{"compound": "cubic K₃Sb", "method": "GW (G₀W₀@PBE)", "theoretical band gap E_g [eV]": 1.41, "measured": "band gap = 1.4 eV (cubic, p-type photocathode)"}
{"compound": "K", "space_group": "Im3̄m, No. 229", "system": "+2% uniaxial strain along [110], other dimensions held", "method": "DFT-LDA", "N(E) within ~0.2 eV of E_F [states/eV per atom]": 0.664, "⟨v_F⟩ [10⁵ m/s]": 8.710, "unscreened plasma energy averaged over polarisation directions [eV]": 4.680, "⟨ρλ⟩ (orientational average) [10⁻¹⁶ Ω m²]": 19.39, "elastic strain energy [meV per atom]": 0.806, "tension-positive uniaxial stress [GPa]": 0.224, "measured": "unstrained K (Im-3m): plasma energy = 3.84 eV (300 K, extrapolated from infrared, Drude fit from infrared)"}
{"compound": "zincblende ZnS", "space_group": "F4̄3m, No. 216", "system": "-1% uniaxial strain along [110]", "method": "MACE-MPA-0 (machine-learned potential)", "elastic strain energy [meV per atom]": 0.539, "tension-positive uniaxial stress [GPa]": -0.857}
{"compound": "WNbAlC", "space_group": "P-6m2", "method": "GGA-PBEsol", "volume [Å3/atom]": 13.7}
{"compound": "fluorite-type CoSi₂", "method": "GFN1-xTB (tight binding)", "remark": "without LO-TO splitting", "highest phonon wavenumber at q = 0 (without LO–TO splitting) [cm-1]": 337}
{"compound": "hexagonal-diamond Ge", "space_group": "P63/mmc", "system": "at 3 GPa", "method": "GGA-PBEsol", "relative volume change [%]": -4.054}
{"compound": "fluorite-type AuIn₂", "system": "+2% uniaxial strain along [110]", "method": "GGA-PBEsol", "λ": 0.399, "electronic MFP λ_e (T = 300 K) [nm]": 15.10}
{"compound": "CuAg₃Br₄", "space_group": "Pm3̄m, No. 221", "method": "HSEsol", "theoretical band gap E_g [eV]": 1.68}
{"compound": "tetragonal SrC₂", "method": "PET-OMAD-S (machine-learned potential)", "formation energy [eV atom⁻¹]": 0.09, "measured": "formation enthalpy = -75 kJ/mol (298 K)"}
{"compound": "NaCl-type BaS", "system": "+0.5% biaxial strain in the (001) plane", "method": "HSE", "theoretical band gap E_g [eV]": 3.09, "measured": "unstrained BaS (rock salt, Fm-3m): band gap = 3.8 eV (indirect)"}
{"compound": "ordered Mg₀.₅Zn₀.₅Se", "space_group": "P4̄m2, No. 115", "method": "GGA-PBE", "E_mix (ref. ZnSe and MgSe, both F4̄3m) [meV per atom]": 13.81}
{"compound": "ordered Mg₀.₅Zn₀.₅O", "space_group": "P4/mmm, No. 123", "system": "+3% shear strain between [001] and [100]", "method": "r²SCAN", "elastic strain energy [meV per atom]": 3.284, "τ_shear [GPa]": 3.679}
{"compound": "wurtzite SiC", "system": "started as wurtzite", "method": "PET-MAD-S 1.6+D3(BJ) (machine-learned potential)", "formation energy [eV atom⁻¹]": -0.35, "measured": "SiC (β, cubic, F-43m): formation enthalpy = -65.3 kJ/mol (298 K)"}
{"compound": "BGa₂AlN₄", "space_group": "P4̄2m, No. 111", "method": "PBE0@PBE", "theoretical band gap E_g [eV]": 4.97}
{"compound": "α-Sn", "space_group": "Fd3̄m, No. 227", "system": "-2% uniaxial strain along [111]", "method": "GFN1-xTB (tight binding)", "softest optical mode frequency at q = 0 (negative if unstable) [cm-1]": 215.8}
{"compound": "InBN₂", "space_group": "P4̄m2, No. 115", "system": "-1% biaxial strain in the (001) plane", "method": "GW (G₀W₀@PBEsol)", "theoretical E_g (direct) [eV]": 1.630}